Simulation summary

At the r2SCAN+rVV10 level, HF-dosed hydroxylated m-HfO₂(001), 7.6 bridging OH/nm² before dosing and 5.7 HF/nm² adsorbed (1.05 nm^2 surface supercell) (remark: a rebuilt layer, which a real surface needn't reach) shows a mean Bader charge (added H bonded to 1 O) of 0.64 e and a mean H-O bond length (added H bonded to 1 O) of 0.975 Å. According to r2SCAN+rVV10, I-covered NiAl(110) at a coverage of 8.7 I atoms/nm², starting from the clean surface (0.92 nm^2 surface supercell) (remark: a rebuilt layer, which a real surface needn't reach) has a mean Bader charge (added I bonded to 1 Al and 1 Ni) of -0.49 e, a mean I-Ni bond length (added I bonded to 1 Al and 1 Ni) of 2.520 Å and a mean I-Al bond length (added I bonded to 1 Al and 1 Ni) of 2.719 Å. At the r2SCAN+rVV10 level, structurally rearranged OH-functionalized amorphous Al₂O₃ that has adsorbed 5.4 HF molecules per square nanometer (1.11 nm^2 surface supercell) (remark: a rebuilt layer, which a real surface needn't reach; one patch of a glass that a learned potential made) shows a mean Bader charge (added H bonded to 1 O) of 0.64 e and a mean H-O bond length (added H bonded to 1 O) of 0.983 Å. At the r2SCAN+rVV10 level, GaN(10-10) (initially clean) + 3.0 HCl(ads) per nm² (0.99 nm^2 surface supercell) shows a mean Bader charge (added H bonded to 1 N) of 0.40 e and a mean H-N bond length (added H bonded to 1 N) of 1.023 Å.